{"formula": "YAG (yttrium aluminum garnet)", "sg": "Ia-3d, No. 230", "case": "Nb_{Y}", "xc": "r²SCAN", "remark": "the spin is unsure", "local moment on the Nb atom (charge -1, in its PAW sphere) [μB]": 0.87}